Relaxed structures from a DFT study of these cases:
- an O vacancy near the interface of amorphous Al2O3 on amorphous InGaZnO4
- an O vacancy with added S near the interface of amorphous Al2O3 on amorphous InGaZnO4

They can include metastable forms and reference structures, such as a clean host or a free molecule. Learned potentials proposed many of the starting structures, and made any amorphous part.

A periodic cell (Al52Ga20In20O158Zn20), relaxed in r2SCAN:
270
Lattice="11 0 0 0 11 0 0 0 25.6374" pbc="T T T"
O 7.579 9.49 0.203
O 0.3 9.924 0.221
Ga 8.313 3.761 0.298
In 2.579 3.961 0.476
O 5.69 7.194 0.646
Zn 6.983 0.272 0.699
Zn 3.596 0.558 0.719
In 9.418 9.109 1.02
O 5.866 3.263 1.145
Ga 5.701 5.307 1.053
O 8.933 5.351 1.076
In 10.917 6.158 1.135
In 3.57 7.507 1.146
O 1.387 7.727 1.14
O 3.846 5.376 1.329
O 9.131 2.687 1.587
O 0.42 0.987 1.728
O 3.059 2.214 1.657
Zn 0.037 2.922 1.655
O 3.315 9.895 1.723
Zn 1.444 9.642 1.845
O 0.92 4.553 2.15
O 5.818 0.361 2.33
O 8.763 10.647 2.389
O 9.601 7.555 2.5
Ga 5.782 2.185 2.561
O 6.364 5.587 2.848
Zn 8.393 5.839 2.938
Ga 10.33 0.346 3.041
O 4.212 7.698 3.148
Ga 2.79 2.091 3.456
Zn 8.852 2.935 3.475
O 0.332 9.75 3.465
In 4.192 9.934 3.624
O 1.038 6.793 3.749
O 7.147 2.2 3.813
O 4.545 2.791 3.824
Zn 4.899 4.786 3.932
Ga 1.29 4.943 3.961
Ga 10.653 7.989 3.954
In 7.318 10.966 4.032
O 1.485 3.064 4.248
O 9.343 4.607 4.24
In 5.974 7.344 4.319
O 2.843 0.508 4.411
O 10.026 1.473 4.448
Zn 2.837 7.181 4.429
O 6.019 9.387 4.351
O 3.139 5.231 4.62
O 7.856 6.928 5.037
Zn 1.457 10.124 5.044
O 2.963 8.944 5.194
Ga 5.67 2.551 5.414
O 6.149 4.342 5.501
O 8.571 10.115 5.503
O 6.139 0.821 5.634
Zn 0.032 2.995 5.598
O 10.536 8.195 5.733
O 0.763 4.976 5.894
In 8.274 5.022 5.967
O 4.931 6.943 6.161
In 9.688 0.545 6.454
O 4.055 2.576 6.48
In 2.648 4.215 6.484
Zn 2.726 1.036 6.587
In 8.573 8.281 6.648
Zn 0.249 6.642 6.738
O 0.678 10.757 6.692
O 1.415 2.504 7.025
O 9.643 2.63 6.978
In 3.792 8.397 7.111
Zn 5.724 5.589 7.323
O 9.365 6.323 7.346
O 3.986 10.623 7.342
In 6.257 10.874 7.417
O 1.737 7.761 7.513
O 6.8 8.878 7.741
O 7.359 4.521 7.824
Ga 0.763 9.295 7.867
O 8.268 0.475 8.034
O 4.02 4.683 8.055
O 5.988 1.823 8.371
Ga 4.399 2.744 8.368
In 7.968 2.577 8.508
O 10.085 8.908 8.548
In 0.156 2.779 8.722
Zn 8.607 5.544 9.026
O 3.088 1.605 9.124
O 4.137 8.679 9.182
Ga 3.567 10.669 9.19
O 5.928 6.329 9.346
O 1.767 9.989 9.305
O 9.415 3.777 9.534
O 1.585 3.921 9.741
Ga 4.535 5.258 9.843
In 6.239 8.411 9.844
O 10.357 1.164 9.896
In 8.487 10.669 10.044
O 4.651 3.413 10.217
Ga 10.217 7.952 10.168
Zn 2.511 8.108 10.268
O 8.703 6.926 10.368
O 4.917 10.993 10.42
O 0.799 7.084 10.523
O 7.672 1.683 10.637
Zn 0.656 10.924 10.592
Zn 5.747 1.744 10.68
Ga 2.708 2.748 10.688
O 3.432 6.298 10.902
O 10.23 9.521 11.306
In 9.314 2.711 11.455
In 1.312 5.256 11.471
O 1.957 1.179 11.556
O 2.814 9.413 11.769
Zn 3.704 0.088 11.974
O 5.769 8.093 12.049
O 0.027 3.63 12.083
Zn 8.07 6.272 12.107
O 2.817 3.889 12.17
O 8.328 4.423 12.391
Ga 4.449 6.823 12.381
O 4.724 1.658 12.685
O 5.807 5.543 12.751
O 10.096 1.18 12.909
Ga 0.942 1.24 13.111
O 8.347 7.956 13.128
Ga 9.912 9.028 13.08
Ga 2.248 8.987 13.424
Zn 3.84 3.408 13.638
O 0.709 5.506 13.642
O 3.238 7.309 13.59
O 0.537 8.207 13.562
Ga 6.651 8.559 13.652
Ga 6.101 1.254 13.76
Al 0.072 3.907 13.821
O 5.715 4.458 13.774
O 7.625 2.213 13.967
Al 7.947 4.002 14.029
O 1.58 10.762 13.985
O 6.457 10.389 14.158
O 1.152 2.595 14.311
O 9.57 9.982 14.595
Al 0.636 6.856 14.709
O 9.593 3.687 14.819
In 9.323 1.089 14.877
O 7.656 5.527 14.967
O 5.844 7.598 15.127
O 3.128 9.195 15.153
Al 5.866 5.579 15.39
Al 3.626 7.476 15.418
O 5.433 1.359 15.538
O 4.142 5.762 15.527
O 3.276 3.381 15.612
O 10.2 7.194 15.65
Al 2.006 10.431 15.722
O 1.952 6.74 15.832
Al 6.338 10.884 15.916
Al 9.871 8.966 16.024
Al 1.416 2.479 16.107
Al 2.578 5.047 16.126
Al 8.624 6.504 16.146
O 2.361 1.022 16.317
O 0.838 4.215 16.344
O 7.988 0.264 16.363
Al 4.721 2.717 16.448
O 8.218 8.296 16.368
O 0.498 9.672 16.419
O 10.633 1.85 16.461
O 5.909 4.042 16.49
Al 9.931 3.554 16.693
O 5.557 9.658 16.819
Al 6.528 8.118 16.9
O 8.153 2.806 17.243
O 9.047 5.101 17.179
O 6.847 6.325 17.279
O 4.004 7.656 17.338
Al 7.339 4.369 17.51
O 2.775 10.167 17.703
Al 7.985 1.186 17.87
O 2.687 5.154 17.902
Al 4.221 9.283 17.897
O 4.343 2.026 17.991
O 1.616 2.528 18.109
Al 1.017 9.564 18.127
Al 2.701 1.047 18.183
Al 2.792 6.84 18.361
O 10.38 3.47 18.531
Al 1.211 4.296 18.541
O 6.511 0.513 18.612
O 1.442 7.931 18.586
O 10.253 9.079 18.632
Al 10.967 1.777 18.741
O 6.754 8.43 18.703
O 9.392 0.831 18.848
O 0.924 0.186 18.884
O 0.182 5.732 18.857
Al 7.259 6.736 19.129
Al 9.52 5.014 19.191
O 7.482 4.716 19.267
O 8.998 6.797 19.312
Al 10.75 7.411 19.278
Al 5.173 1.495 19.5
O 4.595 9.323 19.663
Al 9.534 10.284 19.698
Al 6.423 9.909 19.793
O 3.421 0.85 19.895
O 3.501 6.741 19.983
O 1.897 4.247 20.326
O 5.993 6.359 20.333
O 0.502 1.89 20.512
O 6.055 2.775 20.463
O 8.028 10.136 20.508
Al 1.01 0.174 20.777
Al 6.2 4.598 20.758
Al 4.894 7.728 20.774
O 5.643 0.324 20.884
O 9.805 4.697 20.933
O 2.102 9.742 20.867
O 0.151 7.45 21.009
Al 3.803 10.434 20.979
Al 2.982 5.452 21.055
O 10.471 10.369 21.14
Al 1.35 3.021 21.477
O 6.253 8.743 21.472
O 4.417 4.545 21.613
Al 6.645 1.639 21.834
Al 0.1 5.765 21.816
Al 1.705 8.151 21.783
O 3.657 8.265 22.028
O 1.878 6.267 22.171
Al 7.626 9.606 22.15
O 8.306 2.331 22.256
O 7.224 4.848 22.278
Al 8.905 4.189 22.381
O 2.727 2.449 22.5
O 1.051 0.429 22.589
O 0.478 3.986 22.637
O 3.916 10.943 22.771
Al 4.179 3.364 22.909
Al 10.645 10.227 22.918
O 7.027 0.094 23.024
O 9.091 9.073 23.014
O 5.644 2.392 23.126
O 9.812 5.93 23.085
Al 2.519 0.857 23.335
O 0.801 8.826 23.287
O 5.049 6.437 23.567
Al 6.603 5.757 23.679
Al 4.17 7.908 23.659
Al 9.299 7.449 23.762
Al 5.389 10.832 23.765
Al 8.742 1.729 23.882
O 10.032 0.542 24.208
O 9.348 3.544 24.201
O 7.597 7.16 24.192
Al 0.127 3.953 24.327
O 5.385 9.124 24.253
O 4.079 3.484 24.674
O 2.871 8.06 24.813
O 2.199 0.545 24.998
Al 5.742 2.66 25.01
Al 1.078 8.389 25.023
O 6.708 4.606 25.058
O 5.223 0.825 25.238
O 7.531 1.966 25.182
O 1.007 5.186 25.193
O 10.281 7.669 25.227
Al 6.574 8.217 25.204
O 0.639 2.603 25.341
Al 0.485 0.765 25.506
